Within DFT (PBEsol), NbGe [Immm] ([100] axis strained uniaxially by -1.5%) is found to have an electronic DOS in a window of about ±0.2 eV centered on the Fermi energy of 0.355 states/eV per atom, an average vF of 3.071 10⁵ m/s, a strain energy of 1.511 meV per atom and a tension-positive uniaxial stress of -1.466 GPa.

PtCu3 [P4/nmm] (ε_biax = +2.4% in the (001) plane) was studied in DFT (PBEsol), where its electronic DOS in a window of about ±0.2 eV centered on the Fermi energy equals 0.504 states/eV per atom and its average in-plane stress (tensile positive) equals 1.579 GPa.

Within LAK, MnFe5Pt2 [I4/mmm] is found to have an electronic DOS in a window of about ±0.2 eV centered on the Fermi energy of 0.678 states/eV per atom, a spin polarization ratio near the Fermi energy of -59.29 % and a highest spin magnetic moment among all atomic sites of 3.690 μ_B.

Within HSE12, TiTaNiAl5 [P4/mmm] is found to have an electronic DOS in a window of about ±0.2 eV centered on the Fermi energy of 0.307 states/eV per atom, a spin polarization ratio near the Fermi energy of -36.30 % and a highest spin magnetic moment among all atomic sites of 1.256 μ_B.